When Zr2MoAl3 (R-3m) is calculated with r²SCAN, the density is 5.56 g/cc, the signed distance to the hull of all other phases (positive above) is 22 meV atom⁻¹, the cohesive energy Ec is 5.11 eV per atom and the N(EF) is 0.69 per eV per atom.
When orthorhombic TiNb2B4 (Immm, no. 71) is calculated with r²SCAN, the shear modulus G is 226 GPa and the Young modulus is 530 GPa.
When orthorhombic Ba2MnO3 (210) (Pnma, no. 62) is calculated with r²SCAN, the r2SCAN molecular adsorption energy of H2 is -0.12 eV.
We ran r²SCAN on the point defect H_i in monoclinic Sc4ZrN4 (C2/m, no. 12) and found that its interstitial hydrogen binding energy is 1.01 eV, its volume change on inserting one H atom is -0.2 Å^3 and its difference in total cell magnetic moment (with minus without one interstitial H atom) is 0.00 μ_B.
We ran r²SCAN on tetragonal Gd2Mg3Si3O12 (101) (I41/acd, no. 142) and found that its surface energy γ is 1.70 J m⁻².
We ran r²SCAN on MoSn15Ge8Si7As (P1) and found that its formation energy from the elements is 0.17 eV per atom.
When the neutral point defect Va_O in rhombohedral K7Nb8O24 (R3m, no. 160) (O-rich) is calculated with r²SCAN, the E_f is -0.19 eV.
When orthorhombic Sc2Se3 (Fddd, no. 70) is calculated with r²SCAN+rVV10, the formation energy from the elements is -1.98 eV per atom.